Simulation summary

At the r²SCAN+rVV10 level, rock salt-structured KBr(110) with an Os(0001) overlayer shows a spacing of 2.77 Å.
At the r²SCAN+rVV10 level, zircon-structured HfSiO4(100) with an Ir(111) overlayer shows a spacing of 2.02 Å.